Relaxed structures from a DFT study of As on Ga's site at the As core of the Lomer edge dislocation in GaAs (F-43m)

They can include metastable forms and reference structures, such as a clean host or a free molecule. Learned potentials proposed many of the starting structures, and made any amorphous part.

The defect in the dipole's cell (As281Ga279, charge +2), relaxed in r2SCAN:
560
Lattice="19.9079 -20.1493 -2.0116 19.9108 20.1493 1.9971 0 0 16.0337" pbc="T T T"
Ga 19.966 -17.996 -0.011
As 22.057 -16.561 -0.014
As 18.092 -16.499 -0.012
Ga 24.437 -12.286 -0.015
Ga 20.449 -12.249 -0.013
Ga 16.553 -12.143 -0.011
Ga 12.635 -11.983 -0.008
As 26.512 -10.886 -0.015
As 18.536 -10.755 -0.012
As 22.458 -10.813 -0.014
As 10.618 -10.675 -0.005
As 14.641 -10.679 -0.011
Ga 8.623 -6.678 -0.001
Ga 12.6 -6.678 -0.011
Ga 16.503 -6.568 -0.012
Ga 20.368 -6.482 -0.013
Ga 24.368 -6.474 -0.014
Ga 28.427 -6.389 0.008
Ga 32.629 -6.392 0.007
As 10.615 -5.367 -0.004
As 6.72 -5.228 -0.001
As 14.507 -5.227 -0.009
As 18.355 -5.037 -0.009
As 22.307 -5.026 -0.008
As 26.325 -4.967 0
As 34.728 -4.969 -0.003
As 30.53 -4.898 0.015
Ga 9.391 -1.245 -0.007
Ga 11.821 -1.247 -0.002
Ga 5.557 -0.822 -0.004
Ga 15.662 -0.822 -0.007
Ga 1.559 -0.739 -0.005
Ga 19.669 -0.739 -0.01
Ga 23.691 -0.689 -0.013
Ga 37.361 -0.688 -0.021
Ga 27.728 -0.598 -0.005
Ga 33.323 -0.599 -0.012
As 19.58 -19.393 1.997
Ga 18.304 -15.089 1.994
Ga 22.268 -15.14 1.992
As 20.338 -13.669 1.992
As 24.354 -13.738 1.991
As 16.48 -13.518 1.993
Ga 18.538 -9.364 1.992
Ga 22.457 -9.371 1.992
Ga 26.489 -9.405 1.992
Ga 10.616 -9.334 1.998
Ga 14.634 -9.335 1.993
As 8.608 -8.018 2.003
As 12.627 -8.018 1.995
As 16.583 -7.934 1.994
As 20.473 -7.901 1.994
As 24.459 -7.931 1.993
As 28.501 -7.893 1.993
Ga 10.603 -4.038 2
Ga 6.841 -3.869 2.005
Ga 14.375 -3.869 1.994
Ga 18.133 -3.629 1.995
Ga 22.065 -3.598 1.995
Ga 26.072 -3.499 1.994
Ga 34.983 -3.504 1.992
As 30.534 -3.29 1.992
As 8.786 -2.519 1.996
As 12.432 -2.52 2.006
As 5.13 -2.212 2.001
As 16.093 -2.21 1.999
As 20.005 -2.14 1.997
As 23.956 -2.103 1.996
As 37.095 -2.103 1.989
As 27.976 -1.986 1.995
As 33.077 -1.99 1.99
Ga 8.191 1.909 1.998
Ga 13.028 1.906 2.004
Ga 4.066 2.101 2
Ga 17.159 2.097 2.001
Ga 21.175 2.15 1.999
Ga 25.107 2.222 1.997
Ga 35.949 2.223 1.988
Ga 28.801 2.664 1.993
Ga 32.263 2.672 1.992
As 10.614 3.108 2
As 6.25 3.467 1.997
As 14.977 3.46 2.005
As 19.083 3.583 2.003
As 23.051 3.647 2
As 26.777 3.924 1.995
As 34.285 3.93 1.989
As 30.529 4.27 1.992
Ga 8.602 7.72 1.999
Ga 12.633 7.719 2.001
Ga 16.705 7.859 2.001
Ga 20.694 7.895 2.002
Ga 24.593 8.002 1.999
Ga 28.512 8.166 1.994
As 10.618 9.244 1.998
As 14.631 9.261 1.998
As 18.684 9.33 2.002
As 22.608 9.389 2.001
As 26.506 9.469 1.998
Ga 24.636 13.578 1.999
Ga 16.779 13.673 1.997
Ga 20.775 13.664 1.998
As 18.837 15.121 1.999
As 22.786 15.109 1.998
Ga 19.965 -17.997 4.002
As 22.055 -16.561 3.997
As 18.091 -16.499 4.002
Ga 24.436 -12.286 3.997
Ga 20.448 -12.25 3.997
Ga 16.552 -12.144 3.997
Ga 12.635 -11.983 4
As 26.512 -10.886 3.999
As 18.536 -10.755 3.997
As 22.458 -10.813 3.997
As 10.618 -10.675 4.003
As 14.64 -10.679 3.998
Ga 8.623 -6.677 4.008
Ga 12.6 -6.678 3.999
Ga 16.503 -6.568 3.999
Ga 20.368 -6.482 4
Ga 24.368 -6.474 4
Ga 28.427 -6.388 3.977
Ga 32.629 -6.391 3.979
As 10.616 -5.367 4.005
As 6.721 -5.228 4.008
As 14.507 -5.227 4.001
As 18.355 -5.037 3.999
As 22.306 -5.026 3.998
As 26.325 -4.966 3.988
As 34.728 -4.969 3.987
As 30.53 -4.897 3.969
Ga 9.391 -1.245 4.004
Ga 11.822 -1.247 4.008
Ga 5.558 -0.822 4.008
Ga 15.662 -0.822 4.004
Ga 1.559 -0.738 4.009
Ga 19.67 -0.739 4.004
Ga 23.691 -0.689 4.006
Ga 37.362 -0.688 3.999
Ga 27.727 -0.597 3.995
Ga 33.323 -0.599 3.992
As 7.75 0.527 4.001
As 13.473 0.522 4.011
As 3.688 0.699 4.005
As 17.539 0.696 4.007
As 21.56 0.754 4.006
As 25.569 0.847 4.012
As 35.483 0.846 4.002
As 29.282 1.313 3.988
As 31.782 1.32 3.987
Ga 10.616 4.637 4.006
Ga 6.41 4.911 4.003
Ga 14.818 4.906 4.008
Ga 18.871 5.005 4.008
Ga 22.84 5.057 4.006
Ga 26.682 5.297 3.999
Ga 34.378 5.302 3.992
Ga 30.529 5.57 3.995
As 8.585 6.215 4.004
As 12.647 6.214 4.006
As 16.786 6.405 4.009
As 20.805 6.474 4.008
As 24.668 6.626 4.003
As 28.52 6.833 3.998
As 32.538 6.834 3.993
Ga 10.619 10.74 4.005
Ga 14.656 10.743 4.005
Ga 18.687 10.774 4.006
Ga 22.605 10.781 4.005
Ga 26.508 10.813 4.003
As 16.685 12.216 4.005
As 20.67 12.243 4.004
As 24.56 12.212 4.004
As 12.644 12.255 4.004
Ga 23.002 16.519 4.002
Ga 19.077 16.55 4.002
As 21.134 18.009 4
As 19.558 -19.4 6.002
Ga 18.303 -15.089 6.005
Ga 22.267 -15.14 6.002
As 20.337 -13.669 6.002
As 24.354 -13.738 6.001
As 16.479 -13.519 6.002
Ga 18.538 -9.364 6.002
Ga 22.459 -9.37 6.002
Ga 26.501 -9.39 6
Ga 30.527 -9.391 5.996
Ga 10.616 -9.334 6.007
Ga 14.634 -9.336 6.002
As 8.608 -8.018 6.013
As 12.627 -8.018 6.004
As 16.583 -7.935 6.003
As 20.473 -7.902 6.004
As 24.461 -7.93 6.004
As 28.51 -7.864 5.997
Ga 10.604 -4.037 6.009
Ga 6.833 -3.868 6.014
Ga 14.383 -3.866 6.003
Ga 18.158 -3.627 6.004
Ga 22.126 -3.596 6.002
Ga 26.213 -3.519 5.999
Ga 34.842 -3.52 5.997
Ga 30.528 -3.33 5.966
As 8.782 -2.52 6.005
As 12.435 -2.521 6.016
As 5.115 -2.214 6.01
As 16.108 -2.213 6.007
As 20.042 -2.144 6.005
As 24.049 -2.113 6.002
As 37.003 -2.113 5.996
As 28.204 -2.011 5.984
As 32.849 -2.013 5.982
Ga 8.19 1.908 6.008
Ga 13.029 1.906 6.014
Ga 4.065 2.1 6.011
Ga 17.161 2.097 6.011
Ga 21.177 2.15 6.012
Ga 25.107 2.222 6.017
Ga 35.949 2.223 6.005
Ga 28.798 2.662 5.987
Ga 32.265 2.669 5.987
As 10.614 3.107 6.011
As 6.249 3.467 6.007
As 14.978 3.46 6.015
As 19.084 3.582 6.014
As 23.052 3.648 6.014
As 26.776 3.924 6.002
As 34.286 3.93 5.996
As 30.529 4.266 5.995
Ga 8.602 7.72 6.009
Ga 12.633 7.719 6.011
Ga 16.705 7.859 6.013
Ga 20.694 7.895 6.012
Ga 24.594 8.002 6.008
Ga 28.512 8.166 6.002
As 10.618 9.244 6.011
As 14.632 9.261 6.013
As 18.685 9.33 6.012
As 22.609 9.389 6.01
As 26.506 9.469 6.007
Ga 24.636 13.578 6.01
Ga 16.778 13.673 6.012
Ga 20.775 13.664 6.01
As 18.837 15.121 6.005
As 22.786 15.109 6.006
Ga 19.955 -18.001 8.007
As 22.049 -16.564 8.004
As 18.078 -16.509 8.005
Ga 24.44 -12.281 8.004
Ga 20.45 -12.247 8.005
Ga 16.551 -12.144 8.006
Ga 12.633 -11.984 8.009
As 26.516 -10.878 8.006
As 18.536 -10.756 8.006
As 22.46 -10.812 8.005
As 10.618 -10.675 8.012
As 14.639 -10.68 8.006
Ga 8.622 -6.677 8.017
Ga 12.601 -6.677 8.007
Ga 16.507 -6.566 8.006
Ga 20.375 -6.479 8.006
Ga 24.38 -6.467 8.006
Ga 28.47 -6.365 8.001
Ga 32.584 -6.366 8.001
As 10.615 -5.367 8.013
As 6.718 -5.228 8.017
As 14.509 -5.226 8.009
As 18.361 -5.037 8.008
As 22.319 -5.025 8.007
As 26.354 -4.97 8.005
As 34.699 -4.971 8.003
As 30.527 -4.839 7.982
Ga 9.39 -1.244 8.012
Ga 11.822 -1.246 8.017
Ga 5.549 -0.824 8.015
Ga 15.671 -0.823 8.011
Ga 1.541 -0.742 8.015
Ga 19.688 -0.742 8.01
Ga 23.726 -0.697 8.008
Ga 37.327 -0.696 8.001
Ga 27.82 -0.622 8.002
Ga 33.237 -0.621 7.999
As 7.746 0.524 8.009
As 13.477 0.52 8.019
As 3.677 0.696 8.013
As 17.55 0.693 8.014
As 21.582 0.747 8.012
As 25.618 0.822 8.008
As 35.437 0.823 7.999
As 29.289 1.339 8.002
As 31.777 1.345 8.002
Ga 10.615 4.637 8.015
Ga 6.41 4.911 8.012
Ga 14.818 4.907 8.018
Ga 18.872 5.005 8.018
Ga 22.841 5.057 8.018
Ga 26.684 5.297 8.006
Ga 34.376 5.302 7.999
Ga 30.529 5.566 8
As 8.585 6.216 8.014
As 12.647 6.215 8.016
As 16.787 6.405 8.019
As 20.806 6.474 8.018
As 24.67 6.626 8.012
As 28.521 6.833 8.006
As 32.536 6.833 8.001
Ga 14.645 10.757 8.014
Ga 18.684 10.775 8.016
Ga 22.605 10.78 8.015
Ga 26.508 10.813 8.012
As 16.683 12.217 8.015
As 20.67 12.242 8.014
As 24.56 12.211 8.013
As 12.636 12.282 8.009
Ga 22.978 16.52 8.01
Ga 19.017 16.552 8.009
As 21.097 18.004 8.008
As 19.558 -19.4 10.011
Ga 18.303 -15.09 10.005
Ga 22.268 -15.139 10.006
As 20.337 -13.67 10.006
As 24.355 -13.736 10.007
As 16.479 -13.519 10.01
Ga 18.54 -9.363 10.009
Ga 22.463 -9.367 10.009
Ga 26.506 -9.385 10.009
Ga 30.526 -9.39 10.01
Ga 10.616 -9.334 10.016
Ga 14.635 -9.335 10.009
As 8.607 -8.018 10.021
As 12.628 -8.018 10.012
As 16.584 -7.934 10.01
As 20.476 -7.9 10.01
As 24.467 -7.925 10.01
As 28.515 -7.861 10.01
Ga 10.604 -4.037 10.017
Ga 6.832 -3.867 10.022
Ga 14.385 -3.866 10.011
Ga 18.162 -3.627 10.012
Ga 22.133 -3.596 10.012
Ga 26.221 -3.517 10.011
Ga 34.834 -3.517 10.009
Ga 30.528 -3.355 10.009
As 8.782 -2.52 10.013
As 12.436 -2.521 10.023
As 5.112 -2.215 10.018
As 16.111 -2.213 10.016
As 20.048 -2.145 10.014
As 24.057 -2.114 10.013
As 36.995 -2.114 10.006
As 28.22 -2.021 10.011
As 32.834 -2.02 10.008
Ga 8.187 1.908 10.015
Ga 13.031 1.905 10.021
Ga 4.059 2.099 10.017
Ga 17.166 2.096 10.018
Ga 21.186 2.145 10.016
Ga 25.129 2.204 10.015
Ga 35.929 2.206 10.004
Ga 28.798 2.672 10.01
Ga 32.266 2.679 10.009
As 10.614 3.107 10.018
As 6.246 3.466 10.014
As 14.981 3.459 10.023
As 19.091 3.579 10.021
As 23.066 3.637 10.017
As 26.776 3.928 10.012
As 34.287 3.934 10.006
As 30.529 4.273 10.009
Ga 8.605 7.726 10.016
Ga 12.63 7.726 10.018
Ga 16.701 7.863 10.021
Ga 20.692 7.897 10.02
Ga 24.595 8.001 10.017
Ga 28.513 8.164 10.012
As 10.617 9.255 10.016
As 14.627 9.268 10.019
As 18.683 9.332 10.021
As 22.609 9.388 10.019
As 26.508 9.468 10.016
Ga 24.632 13.58 10.017
Ga 16.765 13.68 10.017
Ga 20.767 13.667 10.017
As 18.824 15.122 10.014
As 22.779 15.109 10.014
Ga 19.965 -17.997 12.011
As 22.055 -16.561 12.01
As 18.091 -16.499 12.008
Ga 24.44 -12.282 12.011
Ga 20.449 -12.25 12.011
Ga 16.552 -12.144 12.013
Ga 12.635 -11.983 12.017
As 26.516 -10.879 12.012
As 18.536 -10.755 12.012
As 22.459 -10.813 12.01
As 10.618 -10.675 12.02
As 14.64 -10.68 12.014
Ga 8.622 -6.676 12.024
Ga 12.601 -6.677 12.015
Ga 16.507 -6.566 12.014
Ga 20.375 -6.479 12.014
Ga 24.38 -6.467 12.014
Ga 28.47 -6.365 12.018
Ga 32.584 -6.366 12.018
As 10.615 -5.367 12.021
As 6.718 -5.228 12.024
As 14.509 -5.226 12.017
As 18.361 -5.037 12.016
As 22.319 -5.025 12.016
As 26.354 -4.97 12.016
As 34.699 -4.971 12.014
As 30.527 -4.839 12.037
Ga 9.39 -1.244 12.019
Ga 11.823 -1.246 12.024
Ga 5.549 -0.824 12.023
Ga 15.671 -0.824 12.019
Ga 1.541 -0.742 12.023
Ga 19.688 -0.742 12.018
Ga 23.726 -0.697 12.018
Ga 37.327 -0.696 12.01
Ga 27.82 -0.622 12.021
Ga 33.237 -0.621 12.016
As 7.746 0.524 12.017
As 13.477 0.52 12.027
As 3.677 0.696 12.021
As 17.55 0.693 12.022
As 21.582 0.747 12.02
As 25.618 0.821 12.02
As 35.436 0.823 12.01
As 29.289 1.338 12.017
As 31.777 1.345 12.016
Ga 10.615 4.639 12.021
Ga 6.411 4.913 12.018
Ga 14.817 4.908 12.024
Ga 18.872 5.005 12.022
Ga 22.841 5.056 12.017
Ga 26.685 5.296 12.019
Ga 34.376 5.302 12.012
Ga 30.529 5.566 12.018
As 8.586 6.219 12.02
As 12.646 6.218 12.022
As 16.785 6.406 12.024
As 20.805 6.474 12.022
As 24.67 6.625 12.02
As 28.521 6.832 12.017
As 32.536 6.833 12.011
Ga 14.638 10.763 12.022
Ga 18.68 10.779 12.023
Ga 22.603 10.782 12.022
Ga 26.507 10.813 12.02
As 16.677 12.221 12.022
As 20.666 12.244 12.021
As 24.558 12.212 12.02
As 12.629 12.287 12.021
Ga 22.974 16.52 12.019
Ga 19.011 16.552 12.019
As 21.092 18.003 12.016
As 19.58 -19.394 14.016
Ga 18.304 -15.089 14.016
Ga 22.268 -15.139 14.015
As 20.338 -13.669 14.015
As 24.354 -13.737 14.014
As 16.48 -13.518 14.018
Ga 18.538 -9.364 14.016
Ga 22.459 -9.371 14.015
Ga 26.501 -9.391 14.017
Ga 30.526 -9.392 14.023
Ga 10.616 -9.334 14.024
Ga 14.634 -9.335 14.017
As 8.607 -8.018 14.028
As 12.627 -8.018 14.02
As 16.583 -7.935 14.018
As 20.473 -7.902 14.017
As 24.461 -7.93 14.016
As 28.509 -7.865 14.022
Ga 10.604 -4.037 14.025
Ga 6.833 -3.868 14.03
Ga 14.383 -3.867 14.019
Ga 18.158 -3.627 14.02
Ga 22.126 -3.597 14.021
Ga 26.213 -3.52 14.023
Ga 34.842 -3.52 14.02
As 8.782 -2.52 14.02
As 12.435 -2.521 14.031
As 5.115 -2.214 14.027
As 16.108 -2.213 14.024
As 20.042 -2.144 14.023
As 24.049 -2.113 14.023
As 37.003 -2.113 14.016
As 28.204 -2.012 14.039
As 32.85 -2.012 14.033
Ga 8.19 1.909 14.021
Ga 13.028 1.906 14.028
Ga 4.065 2.1 14.023
Ga 17.161 2.097 14.024
Ga 21.177 2.149 14.02
Ga 25.107 2.221 14.012
Ga 35.949 2.222 14.003
Ga 28.798 2.662 14.032
Ga 32.265 2.67 14.03
As 10.614 3.108 14.024
As 6.25 3.467 14.021
As 14.977 3.46 14.029
As 19.084 3.582 14.026
As 23.052 3.647 14.02
As 26.777 3.924 14.022
As 34.286 3.93 14.016
As 30.529 4.266 14.023
Ga 8.604 7.726 14.025
Ga 12.63 7.725 14.026
Ga 16.701 7.863 14.027
Ga 20.693 7.895 14.026
Ga 24.593 8.001 14.024
Ga 28.512 8.166 14.02
As 10.617 9.254 14.027
As 14.627 9.268 14.025
As 18.683 9.33 14.026
As 22.608 9.388 14.025
As 26.506 9.468 14.023
Ga 24.632 13.58 14.025
Ga 16.765 13.68 14.025
Ga 20.767 13.667 14.025
As 18.824 15.122 14.024
As 22.779 15.109 14.023
Ga 30.529 -3.33 14.053
As 7.75 0.527 16.025
As 13.472 0.522 16.035
As 3.688 0.699 16.028
As 17.539 0.696 16.029
As 21.56 0.754 16.026
As 25.569 0.846 16.016
As 35.483 0.846 16.008
As 29.283 1.312 16.031
As 31.783 1.321 16.03
Ga 10.615 4.638 16.029
Ga 6.411 4.911 16.026
Ga 14.817 4.907 16.032
Ga 18.871 5.005 16.03
Ga 22.84 5.057 16.028
Ga 26.682 5.297 16.026
Ga 34.378 5.302 16.019
Ga 30.529 5.569 16.023
As 8.585 6.217 16.027
As 12.647 6.215 16.029
As 16.785 6.405 16.031
As 20.804 6.474 16.031
As 24.668 6.626 16.028
As 28.52 6.833 16.024
As 32.538 6.834 16.019
Ga 14.645 10.756 16.03
Ga 18.685 10.774 16.029
Ga 22.605 10.78 16.029
Ga 26.508 10.813 16.027
As 16.683 12.216 16.027
As 20.669 12.242 16.028
As 24.559 12.211 16.028
As 12.636 12.282 16.033
Ga 22.978 16.52 16.027
Ga 19.017 16.552 16.028
As 21.097 18.004 16.025
